* the aqueous cleavage of the Si-N bond of Si(NH2)(OH)2-N(SiH3)2 (a cluster model of silicon nitride) by H3PO4 with H3O⁺, 3 further explicit waters, etchant at 1 mol/L, its parts already together, associative path: LC-ωPBE-D3(BJ)/SMD//B3LYP-D4 (remark: this method missed its lab check) ΔG(separated reactants → product complex) at 25 °C -30.5 kJ/mol
* HF2⁻-induced splitting of Hf(OH)3-OHf(OH)3 (HfO2 model cluster) at its Hf–O bond under aqueous conditions, 3 additional explicit water molecules, 1 M etchant, pathway in which the metal first binds the incoming group: ωB97M-V/C-PCM//B3LYP-D4 (remark: this method missed its lab check; includes the metal's uptake of water; the metal may hold too few waters; forms with a further bridge, which can be much lower, were left out) ΔG(separated reactants → product complex) at 25 °C -224.2 kJ/mol